Simulation summary

RPBE//rev-vdW-DF2 run on SiCl3CH3* fragmentation step giving CH3* + SiCl3* on a CoSi2(110) slab with an Co/Si mixed termination (remark: not checked against measurements) finished: reaction energy (each species adsorbed separately) = -0.05 eV
rev-vdW-DF2 run on the reaction HI* → H* + I* on Ru(0001) precovered with 9.8 CO per nm², 1.02 nm² cell (remark: not checked against measurements) finished: reaction energy (each species adsorbed separately) = -1.69 eV
optB88-vdW//rev-vdW-DF2 run on elementary step CpZrCl3* + AlCl₂* → CpZrCl2* + AlCl₃* on ZrAl₃(110) (D0_23, Al-terminated) (remark: this method puts whole depositions too far uphill) finished: reaction energy (each species adsorbed separately) = -0.48 eV
RPBE//r2SCAN+rVV10 run on hydroxylated monoclinic HfO2(001), with 7.6 bridging OH per nm², reaction O-H* + O-SiH(NMe2)2* → (O)2SiH(NMe2)* + HNMe2 (later ligand exchange; following O-H* + SiH(NMe2)3 → O-SiH(NMe2)2* + HNMe2; the grafted Si is bonded to one O of the surface), 1.06 nm² cell (remark: not checked against measurements; the by-product is still bonded) finished: reaction energy (to the adsorbed products, before desorption) = 0.66 eV, desorption energy of the gaseous product = -0.53 eV
rev-vdW-DF2 run on reaction Al(CH3CH(CH2)CH3)2* → Al(CH3CH(CH2)CH3)* + CH3CH(CH2)CH3* on Al/Cu-terminated θ-CuAl2(101) (remark: this method puts whole depositions too far uphill) finished: reaction energy (each species adsorbed separately) = -0.03 eV
r2SCAN+rVV10//rev-vdW-DF2 run on the reaction TiCpCl2* → TiCpCl* + Cl* on Si/Ti-terminated C54-TiSi2(131) (axes a < b < c) (remark: this method puts whole depositions too far uphill) finished: reaction energy (each species adsorbed separately) = -0.20 eV
HSE06-D3(BJ)//r2SCAN+rVV10 run on otherwise clean (10-10)-oriented AlN surface, reaction NH2* + H* → NH* + H2(g) (elimination from an adsorbed fragment; the group's H leaves with the other site's H) at two bonded surface atoms (Al-NH2 and N-H), 1.23 nm² cell (remark: not checked against measurements; the initial surface has a lower form; the surface rearranged as it relaxed) finished: reaction energy (to the separated products, at the best site found) = 3.99 eV
r2SCAN+rVV10//rev-vdW-DF2 run on conversion of surface-bound Al(CH3)3 and MoO2I2 into surface-bound Al(CH3)3I and MoO2I on Mo(111) (remark: this method puts whole depositions too far uphill; a bond is so stretched that an adsorbate may be little more than its pieces; a pose with a barely broken bond is lower) finished: reaction energy (each species adsorbed separately) = 2.22 eV
rev-vdW-DF2//r2SCAN+rVV10 run on otherwise H-passivated 4H-SiC(0001), reaction SiCl4(g) → SiCl3* + Cl* (dissociative adsorption) at two neighbouring top atoms (bare Si and bare Si), 0.98 nm² cell (remark: not checked against measurements; its electronic state is in doubt) finished: reaction energy (from the separated reactants to the product) = -2.75 eV
RPBE//rev-vdW-DF2 run on the reaction H2O2* → 2 OH* on Rh(111) precovered with 3.0 CH2CHCH2 per nm², 1.01 nm² cell (remark: not checked against measurements) finished: reaction energy (each species adsorbed separately) = -2.18 eV
r2SCAN+rVV10//rev-vdW-DF2 run on dissociation of adsorbed SiHI2 into SiHI* and I* on the Ru/Si-terminated (110) surface of CsCl-type RuSi at an extra Si precoverage of 14.4 nm⁻², 0.97 nm² cell (remark: not checked against measurements; the surface itself rearranges) finished: reaction energy (each species adsorbed separately) = -0.30 eV
r2SCAN+rVV10//rev-vdW-DF2 run on the reaction H2* → 2 H* on Ni-terminated δ-Ni2Si(100) (axes b < a < c) precovered with 5.7 SiCl per nm², 1.05 nm² cell (remark: not checked against measurements) finished: reaction energy (each species adsorbed separately) = -0.22 eV
optB88-vdW//rev-vdW-DF2 run on reaction SiBr* + H* → HBr* + Si* on Si-terminated ZrSi2(021) (axes c < a < b) (remark: not checked against measurements) finished: reaction energy (each species adsorbed separately) = 1.51 eV
r2SCAN+rVV10//rev-vdW-DF2 run on Zn(C2H5)2Cl* → Zn(C2H5)2* + Cl* on W(110) (remark: this method puts whole depositions too far uphill; a bond is so stretched that an adsorbate may be little more than its pieces) finished: reaction energy (each species adsorbed separately) = -1.95 eV
HSE06-D3(BJ)//r2SCAN+rVV10 run on dimerized Si0.5Ge0.5(100)-(2×1) with all dimer atoms singly capped by chlorine, etch step (*Si)2SiCl2 + H(g) → (*Si)SiHCl2 + *Si• (H• breaking the Si-Si back bond; once the site has reacted with 1 Cl2), at a site with one Si that starts bonded to Cl at 2.04, Cl at 2.06, Si at 2.33 and Si at 2.33 Å, whose 2.33 Å bond breaks, 1.22 nm² cell (remark: not checked against measurements; includes the strain of a crowded layer; one random arrangement of the alloy) finished: reaction energy (from the separated reactants to the product) = -2.03 eV
r2SCAN+rVV10 run on hydroxylated (101) surface of α-cristobalite SiO2, 4.9 OH nm⁻², all single silanols, reaction O-GaEt2* → O-Ga(CH2CH2)* + C2H6 (hydrogen transfer between ligands; following O-H* + GaEt3 → O-GaEt2* + C2H6; the grafted Ga is bonded to one O and one OH of the surface), 1.63 nm² cell (remark: not checked against measurements) finished: reaction energy (to the separated products) = 2.39 eV
rev-vdW-DF2//r2SCAN+rVV10 run on clean Ge(001) 2×1, reaction Si3H8(g) → SiH(SiH3)2* + H* (dissociative adsorption; SiH(SiH3)2 goes to the Sn atom and H to the Ge atom) at neighbouring atoms of two dimers in one row (bare Ge and bare Sn), 2.56 nm² cell (remark: not checked against measurements; a state with two lone dangling bonds may have a lower, spin-polarized form) finished: reaction energy (from the separated reactants to the product) = -1.14 eV
r2SCAN+rVV10 run on phosphosilicate glass with one P to eight Si (modelled as Si32P4O74), reaction P=O + H2 → P(H)-OH of one molecule with one P=O bond, mean over 3 typical bonds (remark: this method missed its lab check on reaction energies; the glass is a bond-switching model) finished: reaction energy (from the free gas and the empty glass, negative if favourable) = 0.66 eV
RPBE//rev-vdW-DF2 run on the reaction Al(CH3CH(CH2)CH3)F2* → Al(CH3CH(CH2)CH3)F* + F* on Al-terminated Ni2Al3(10-11) (remark: this method puts whole depositions too far uphill) finished: reaction energy (each species adsorbed separately) = 0.36 eV
r2SCAN+rVV10//rev-vdW-DF2 run on HI* → H* + I* bond scission on Si-terminated TaSi2 (10-12) pre-covered with 7.9 Si nm⁻², 1.53 nm² cell (remark: not checked against measurements; the surface itself rearranges) finished: reaction energy (each species adsorbed separately) = -1.23 eV
RPBE//rev-vdW-DF2 run on reaction HfH(cyclo[CCHCHCHCH])(NH)Cl* → HfH(cyclo[CCHCHCHCH])(NH)* + Cl* on Hf/N-terminated HfN(100) (remark: this method puts whole depositions too far uphill) finished: reaction energy (each species adsorbed separately) = -0.48 eV
rev-vdW-DF2 run on the reaction Si3H8* → SiH3SiHSiH3* + H* on Ni/Si-terminated NiSi(111) precovered with 1.9 (Cp) per nm², 1.54 nm² cell (remark: not checked against measurements) finished: reaction energy (each species adsorbed separately) = -1.39 eV
RPBE//rev-vdW-DF2 run on elementary step SiCH3* → CH3* + Si* over the Ti5Si3(0001) facet terminated by both silicon and titanium (remark: not checked against measurements; the program warned about an electronic state) finished: reaction energy (each species adsorbed separately) = -0.33 eV
PBE0-D3(BJ) on r2SCAN+rVV10 geometries run on GeSe with an amorphous structure, reaction Ge-Ge + NH3 → Ge-NH2 + H-Ge of one molecule with one Ge-Ge bond, at one 2.5 Å bond picked for a low transition state and for a low product, with the attacked Ge bonded to 3 Se and 1 Ge, and the leaving Ge to 4 Ge at angles of 82°, 107° and 112° to the bond (remark: the same calculation in r2SCAN+rVV10 missed its lab check on reaction energies; a learned potential made the glass) finished: reaction energy (from the free gas and the empty glass, negative if favourable) = 0.29 eV